Simulation summary

SiH2Cl adsorbed on Si-terminated MnP-structured RhSi(011) (b < a < c) precovered with 12.6 Si nm⁻², in-plane cell area 1.58 nm²; rev-vdW-DF2 (remark: the search may have missed a lower arrangement of the layer); shortest bond from adsorbate Si to surface Si 2.35 Å; Si-H bond length within the adsorbate 1.49 Å; Si-Cl bond length within the adsorbate 2.09 Å
SiH3SiHSiH3 adsorbed on the O-precovered (12.9 nm⁻²), Si-terminated (112) surface of tetragonal WSi2, in-plane cell area 1.24 nm²; rev-vdW-DF2 (remark: the surface itself rearranges; may include a further rebuilding of the surface); shortest bond from adsorbate Si to surface Si 2.42 Å; longest Si-H bond length within the adsorbate 1.59 Å; Si-Si bond length within the adsorbate 2.36 Å
SiClCH3 adsorbed on Mo/Si-terminated tetragonal MoSi2(110); rev-vdW-DF2; shortest bond from adsorbate Si to surface Si 2.28 Å; shortest bond from adsorbate Si to surface Mo 2.87 Å; shortest bond from adsorbate Cl to surface Mo 2.60 Å; C-H bond length within the adsorbate 1.10 Å; C-Si bond length within the adsorbate 1.88 Å; Si-Cl bond length within the adsorbate 2.32 Å
adsorbed SiH3SiH2SiH2 on the silicon-terminated (10-12) surface of TaSi2 already bearing 7.9 CH3 per square nanometer, in-plane cell area 1.53 nm²; rev-vdW-DF2 (remark: the surface itself rearranges; the layer rearranges into a higher form than its reference, and a lower one may exist; the layer has a lower arrangement that the search missed); shortest bond from adsorbate Si to surface Si 2.29 Å; shortest bond from adsorbate Si to surface Ta 2.79 Å; shortest bond from adsorbate H to surface Ta 1.96 Å; longest Si-H bond length within the adsorbate 1.62 Å; Si-Si bond length within the adsorbate 2.35 Å
SiF adsorbed on the Si-terminated NbSi2(10-12) surface precovered with 13.7 Si atoms/nm², in-plane cell area 1.53 nm²; rev-vdW-DF2 (remark: the surface itself rearranges; the layer has a lower arrangement that the search missed); shortest bond from adsorbate Si to surface Si 2.38 Å; F-Si bond length within the adsorbate 1.62 Å
SiH2I adsorbed on Si-terminated NiSi2(111) precovered with 6.1 I per nm², 1.15 nm² cell; rev-vdW-DF2; shortest bond from adsorbate Si to surface Si 2.38 Å; shortest bond from adsorbate I to surface Si 2.98 Å; Si-H bond length within the adsorbate 1.48 Å; Si-I bond length within the adsorbate 2.55 Å
SiF2CH3 adsorbed on Si/Ti-terminated C54-TiSi2(131) (axes a < b < c); rev-vdW-DF2; shortest bond from adsorbate Si to surface Si 2.49 Å; shortest bond from adsorbate Si to surface Ti 2.84 Å; shortest bond from adsorbate F to surface Ti 2.08 Å; C-H bond length within the adsorbate 1.10 Å; C-Si bond length within the adsorbate 1.88 Å; longest Si-F bond length within the adsorbate 1.82 Å